DFT results

According to PBE, Mg2Cd3Hg3Te8 (P222, no. 16) has a conduction-band effective mass of 0.04 m0.
At the PBE+D3(BJ) level, Br2Cl3F3 (Cm) (-3.6% uniaxial strain along [010], other dimensions held) (remark: doubtful) shows a conduction-band effective mass of 1.00 m0.